{"compound": "tetragonal Ga₂PdRhSr", "space_group": "P4/nmm, no. 129", "method": "DFT-r2SCAN", "ε_2 at 3 eV excluding the intraband (Drude) term": 7.7, "ε_2 at 5 eV excluding the intraband (Drude) term": 3.7}
{"compound": "tetragonal BiAu₂Cu₂", "space_group": "P4/mbm, no. 127", "method": "DFT-r2SCAN", "ε_2 at 0.5 eV excluding the intraband (Drude) term": 56, "ε_2 at 0.75 eV excluding the intraband (Drude) term": 48, "ε_2 at 1 eV excluding the intraband (Drude) term": 36, "ε_2 at 1.25 eV excluding the intraband (Drude) term": 32, "ε_2 at 1.5 eV excluding the intraband (Drude) term": 36, "ε_2 at 2 eV excluding the intraband (Drude) term": 23}
{"compound": "orthorhombic Ni₅B₁₆", "space_group": "Pmma, no. 51", "method": "DFT-r2SCAN", "ε_2 at 0.5 eV excluding the intraband (Drude) term": 49, "ε_2 at 0.75 eV excluding the intraband (Drude) term": 32, "ε_2 at 1 eV excluding the intraband (Drude) term": 30, "ε_2 at 1.25 eV excluding the intraband (Drude) term": 31, "ε_2 at 1.5 eV excluding the intraband (Drude) term": 23, "ε_2 at 2 eV excluding the intraband (Drude) term": 15}
{"compound": "orthorhombic PdSr₂", "space_group": "Pnma, no. 62", "method": "DFT-r2SCAN", "ε_2 at 0.5 eV excluding the intraband (Drude) term": 45, "ε_2 at 0.75 eV excluding the intraband (Drude) term": 37, "ε_2 at 1 eV excluding the intraband (Drude) term": 36, "ε_2 at 1.25 eV excluding the intraband (Drude) term": 31, "ε_2 at 1.5 eV excluding the intraband (Drude) term": 19, "ε_2 at 2 eV excluding the intraband (Drude) term": 8.0}
{"compound": "tetragonal Au₆BaSi₂", "space_group": "P4/mmm, no. 123", "method": "DFT-r2SCAN", "ε_2 at 0.5 eV excluding the intraband (Drude) term": 32, "ε_2 at 0.75 eV excluding the intraband (Drude) term": 25, "ε_2 at 1 eV excluding the intraband (Drude) term": 19, "ε_2 at 1.25 eV excluding the intraband (Drude) term": 12, "ε_2 at 1.5 eV excluding the intraband (Drude) term": 11, "ε_2 at 2 eV excluding the intraband (Drude) term": 13}
{"compound": "orthorhombic CoSbTe", "space_group": "Pmn2₁, no. 31", "method": "DFT-r2SCAN", "ε_2 at 0.5 eV excluding the intraband (Drude) term": 0.29, "ε_2 at 0.75 eV excluding the intraband (Drude) term": 2.1, "ε_2 at 1 eV excluding the intraband (Drude) term": 5.3, "ε_2 at 1.25 eV excluding the intraband (Drude) term": 12, "ε_2 at 1.5 eV excluding the intraband (Drude) term": 21, "ε_2 at 2 eV excluding the intraband (Drude) term": 23}
{"compound": "orthorhombic Ir₄Y₃P₄", "space_group": "Immm, no. 71", "method": "DFT-r2SCAN", "ε_2 at 0.5 eV excluding the intraband (Drude) term": 37, "ε_2 at 0.75 eV excluding the intraband (Drude) term": 22, "ε_2 at 1 eV excluding the intraband (Drude) term": 20, "ε_2 at 1.25 eV excluding the intraband (Drude) term": 16, "ε_2 at 1.5 eV excluding the intraband (Drude) term": 17, "ε_2 at 2 eV excluding the intraband (Drude) term": 14}
{"compound": "tetragonal Sn₃AlPt₄La₂", "space_group": "P4̄m2, no. 115", "method": "DFT-r2SCAN", "ε_2 at 3 eV excluding the intraband (Drude) term": 7.5, "ε_2 at 5 eV excluding the intraband (Drude) term": 7.9}
{"compound": "tetragonal Bi₂Nb", "space_group": "I4/mcm, no. 140", "method": "r²SCAN+rVV10", "ε_2 at 0.5 eV excluding the intraband (Drude) term": 69, "ε_2 at 0.75 eV excluding the intraband (Drude) term": 42, "ε_2 at 1 eV excluding the intraband (Drude) term": 40, "ε_2 at 1.25 eV excluding the intraband (Drude) term": 34, "ε_2 at 1.5 eV excluding the intraband (Drude) term": 27, "ε_2 at 2 eV excluding the intraband (Drude) term": 24}
{"compound": "orthorhombic FeMnTi", "space_group": "Imma, no. 74", "method": "DFT-r2SCAN", "ε_2 at 3 eV excluding the intraband (Drude) term": 14, "ε_2 at 5 eV excluding the intraband (Drude) term": 8.5}
{"compound": "monoclinic Zn₆Pt₂Ir", "space_group": "C2/m, no. 12", "method": "DFT-r2SCAN", "ε_2 at 0.5 eV excluding the intraband (Drude) term": 80, "ε_2 at 0.75 eV excluding the intraband (Drude) term": 42, "ε_2 at 1 eV excluding the intraband (Drude) term": 30, "ε_2 at 1.25 eV excluding the intraband (Drude) term": 25, "ε_2 at 1.5 eV excluding the intraband (Drude) term": 20, "ε_2 at 2 eV excluding the intraband (Drude) term": 17}
{"compound": "monoclinic Zr₂HfSe₄", "space_group": "C2/m, no. 12", "method": "DFT-r2SCAN", "ε_2 at 0.5 eV excluding the intraband (Drude) term": 39, "ε_2 at 0.75 eV excluding the intraband (Drude) term": 24, "ε_2 at 1 eV excluding the intraband (Drude) term": 18, "ε_2 at 1.25 eV excluding the intraband (Drude) term": 21, "ε_2 at 1.5 eV excluding the intraband (Drude) term": 12, "ε_2 at 2 eV excluding the intraband (Drude) term": 5.4}
{"compound": "orthorhombic IrSc₃", "space_group": "Cmcm, no. 63", "method": "DFT-r2SCAN", "ε_2 at 0.5 eV excluding the intraband (Drude) term": 60, "ε_2 at 0.75 eV excluding the intraband (Drude) term": 43, "ε_2 at 1 eV excluding the intraband (Drude) term": 38, "ε_2 at 1.25 eV excluding the intraband (Drude) term": 28, "ε_2 at 1.5 eV excluding the intraband (Drude) term": 23, "ε_2 at 2 eV excluding the intraband (Drude) term": 18}
{"compound": "hexagonal Pd₈YBaB₂", "space_group": "P6/mmm, no. 191", "method": "DFT-r2SCAN", "ε_2 at 3 eV excluding the intraband (Drude) term": 11, "ε_2 at 5 eV excluding the intraband (Drude) term": 5.3}
{"compound": "Zr2NiSb2", "space_group": "P63/mmc", "method": "DFT-r2SCAN", "ε_2 at 0.5 eV excluding the intraband (Drude) term": 64, "ε_2 at 0.75 eV excluding the intraband (Drude) term": 41, "ε_2 at 1 eV excluding the intraband (Drude) term": 32, "ε_2 at 1.25 eV excluding the intraband (Drude) term": 25, "ε_2 at 1.5 eV excluding the intraband (Drude) term": 21, "ε_2 at 2 eV excluding the intraband (Drude) term": 17}
{"compound": "hexagonal BiPtSr", "space_group": "P6̄m2, no. 187", "method": "r²SCAN+rVV10", "ε_2 at 3 eV excluding the intraband (Drude) term": 13, "ε_2 at 5 eV excluding the intraband (Drude) term": 5.0}